DFT results

When AgZn2GaO4 in Pmn21 is calculated with a fit to the RPA's screening (on r²SCAN's bands), the screening wave vector is 1.37 Å⁻¹.
When a C_i center in TaHfN in P4/nmm is calculated with PBEsol, the binding energy (BE) of one additional C atom is 0.35 eV, the relaxation volume Ω_rel of an interstitial carbon atom is 5.1 Å³ and the change in total cell magnetisation on addition of one carbon atom is 0.00 Bohr magnetons.
When the (101) surface of SrSi2B2O8 in P-1 is calculated with r²SCAN+rVV10, the surface formation energy is 0.9 J/m^2.
We ran r2SCAN on Ca4NaB3N6 in Im-3m and found that its atomic volume is 13 A^3/atom.
When a neutral Ir vacancy in MoIr2 in Cmcm (Ir-rich) is calculated with r2SCAN, the formation energy E_f is 2.7 eV.
We ran r²SCAN+rVV10 on CdGa4Sb4S in R3m and found that its net spin moment is 0.0 Bohr magnetons per atom.
We ran the study of a defect (r²SCAN, against HSE06's band edges) on a Co_i center in ordered AgGaSe1.5S0.5 in C2 and found that its ΔH_f of the defect at E_F = E_VBM + E_g/2 in its most favorable growth limit is 1.59 eV and its interstitial E_f at E_F = E_g/2 (elemental chemical potential) is 1.46 eV.
We ran r²SCAN+U+rVV10 on the (001) surface of FeMg14CaO16 in Pmmm and found that its surface formation energy is 1.1 J/m^2.